{"formula": "tetragonal GaHfPd₆", "sg": "#123", "xc": "DFT (r2SCAN)", "CIELAB lightness": 81, "a*": 0.00, "yellowness (b*)": -4, "chroma in the CIE L*a*b* colour space": 4}
{"formula": "hexagonal Ge₂La₃NiSn₃", "sg": "#189", "xc": "DFT (r2SCAN)", "CIELAB lightness": 78, "a*": 4, "yellowness (b*)": -1, "chroma in the CIE L*a*b* colour space": 4}
{"formula": "tetragonal Ca₅Li₄Pt₄", "sg": "#87", "xc": "DFT (r2SCAN)", "CIELAB lightness": 75, "a*": 3, "yellowness (b*)": 8, "chroma in the CIE L*a*b* colour space": 9}
{"formula": "omega-Al₇Cu₂Rh", "xc": "DFT (r2SCAN)", "CIELAB lightness": 83, "a*": 1, "yellowness (b*)": -3, "chroma in the CIE L*a*b* colour space": 3}